## SiI3OCH(CH3)2 adsorbed on Si/Ti-terminated C54-TiSi2(131) (axes a < b < c)
detailed balance with unit sticking on r2SCAN+rVV10//rev-vdW-DF2 results
remark: the same calculation in rev-vdW-DF2 missed its lab check on binding energies; an adsorbate has partly split; some starts fell apart, so it may be short-lived
log10(k_des/s⁻¹) at 200 °C: -10.9
log10(k_des/s⁻¹) at 300 °C: -5.8
log10(k_des/s⁻¹) at 400 °C: -2.3

## CH3CCH on MnP-type RhSi(011), Si-terminated, in the b < a < c axis setting
detailed balance with unit sticking on rev-vdW-DF2 results
remark: this method missed its lab check on binding energies
log10(k_des/s⁻¹) at 200 °C: -3.6
log10(k_des/s⁻¹) at 300 °C: 0.1
log10(k_des/s⁻¹) at 400 °C: 2.7

## Co(tmeda)Cl2 adsorbed on Co/Si-terminated CoSi(100), tmeda: tetramethylethylenediamine
detailed balance with unit sticking on RPBE//rev-vdW-DF2 results
remark: the same calculation in rev-vdW-DF2 missed its lab check on binding energies
log10(k_des/s⁻¹) at 200 °C: 9.7
log10(k_des/s⁻¹) at 300 °C: 11.6
log10(k_des/s⁻¹) at 400 °C: 13.0

## CpH adsorbed on Ni/Si-terminated NiSi(111)
detailed balance with unit sticking on optB88-vdW//rev-vdW-DF2 results
remark: the same calculation in rev-vdW-DF2 missed its lab check on binding energies
log10(k_des/s⁻¹) at 200 °C: -0.5
log10(k_des/s⁻¹) at 300 °C: 2.9
log10(k_des/s⁻¹) at 400 °C: 5.2

## SiF3N(CH3)2 adsorbate on NiSi2(111), Si-terminated
detailed balance with unit sticking on optB88-vdW//rev-vdW-DF2 results
remark: the same calculation in rev-vdW-DF2 missed its lab check on binding energies
log10(k_des/s⁻¹) at 200 °C: 11.1
log10(k_des/s⁻¹) at 300 °C: 12.0
log10(k_des/s⁻¹) at 400 °C: 12.6

## adsorbed CH3CH2CHCH2 on Ru(10-15)
detailed balance with unit sticking on RPBE//rev-vdW-DF2 results
remark: the same calculation in rev-vdW-DF2 missed its lab check on binding energies
log10(k_des/s⁻¹) at 200 °C: 8.5
log10(k_des/s⁻¹) at 300 °C: 10.1
log10(k_des/s⁻¹) at 400 °C: 11.2

## AlH3 adsorbed on Ir(111)
detailed balance with unit sticking on optB88-vdW//rev-vdW-DF2 results
remark: the same calculation in rev-vdW-DF2 missed its lab check on binding energies; a bond is so stretched that an adsorbate may be little more than its pieces
log10(k_des/s⁻¹) at 200 °C: -26.0
log10(k_des/s⁻¹) at 300 °C: -18.7
log10(k_des/s⁻¹) at 400 °C: -13.5

## N2(ads) on TiN(100) with N/Ti termination
detailed balance with unit sticking on rev-vdW-DF2 results
remark: this method missed its lab check on binding energies
log10(k_des/s⁻¹) at 200 °C: 10.4
log10(k_des/s⁻¹) at 300 °C: 11.2
log10(k_des/s⁻¹) at 400 °C: 11.6

## SiCl2 adsorbed on Si-terminated TaSi2(10-12)
detailed balance with unit sticking on rev-vdW-DF2 results
remark: this method missed its lab check on binding energies
log10(k_des/s⁻¹) at 200 °C: -3.7
log10(k_des/s⁻¹) at 300 °C: -0.2
log10(k_des/s⁻¹) at 400 °C: 2.2

## Al(EtCp)(CH3)2 adsorbed on Al/Co-terminated CoAl(110)
detailed balance with unit sticking on rev-vdW-DF2 results
remark: this method missed its lab check on binding energies; some starts fell apart, so it may be short-lived
log10(k_des/s⁻¹) at 200 °C: -7.2
log10(k_des/s⁻¹) at 300 °C: -2.2
log10(k_des/s⁻¹) at 400 °C: 1.2

## adsorbed CH3CHCH2 on Mo(321)
detailed balance with unit sticking on rev-vdW-DF2 results
remark: this method missed its lab check on binding energies
log10(k_des/s⁻¹) at 200 °C: -1.4
log10(k_des/s⁻¹) at 300 °C: 1.9
log10(k_des/s⁻¹) at 400 °C: 4.1

## Pt(CH3)3Cp adsorbed on Si-terminated PtSi(011) (axes b < a < c)
detailed balance with unit sticking on r2SCAN+rVV10//rev-vdW-DF2 results
remark: the same calculation in rev-vdW-DF2 missed its lab check on binding energies
log10(k_des/s⁻¹) at 200 °C: 7.2
log10(k_des/s⁻¹) at 300 °C: 9.0
log10(k_des/s⁻¹) at 400 °C: 10.2

## cyclo[CH(SiH3)CHCHCHCH] adsorbate on Ni-terminated Ni2Si(100) in the δ phase (setting with b < a < c)
detailed balance with unit sticking on r2SCAN+rVV10//rev-vdW-DF2 results
remark: the same calculation in rev-vdW-DF2 missed its lab check on binding energies
log10(k_des/s⁻¹) at 200 °C: -17.5
log10(k_des/s⁻¹) at 300 °C: -11.0
log10(k_des/s⁻¹) at 400 °C: -6.5

## CH3NCCH2 adsorbate on CoSi2(111), Si-terminated
detailed balance with unit sticking on optB88-vdW//rev-vdW-DF2 results
remark: the same calculation in rev-vdW-DF2 missed its lab check on binding energies
log10(k_des/s⁻¹) at 200 °C: -4.8
log10(k_des/s⁻¹) at 300 °C: -0.7
log10(k_des/s⁻¹) at 400 °C: 2.1

## adsorbed CH3NCH2 on Rh(111)
detailed balance with unit sticking on RPBE//rev-vdW-DF2 results
remark: the same calculation in rev-vdW-DF2 missed its lab check on binding energies
log10(k_des/s⁻¹) at 200 °C: 11.7
log10(k_des/s⁻¹) at 300 °C: 12.7
log10(k_des/s⁻¹) at 400 °C: 13.5

## Al(MeCp)I2 adsorbed on Al/Sc-terminated Al3Sc(111)
detailed balance with unit sticking on r2SCAN+rVV10//rev-vdW-DF2 results
remark: the same calculation in rev-vdW-DF2 missed its lab check on binding energies
log10(k_des/s⁻¹) at 200 °C: -7.5
log10(k_des/s⁻¹) at 300 °C: -3.2
log10(k_des/s⁻¹) at 400 °C: -0.2